* Cs6Cu2SO [P-3m1]: SevenNet-l3i5 (machine-learned potential) (remark: doubtful: the cell and its end members may not have kept one structure) mixing energy relative to Cs3CuO and Cs3CuS in the P63/mmc structure -10.41 meV atom⁻¹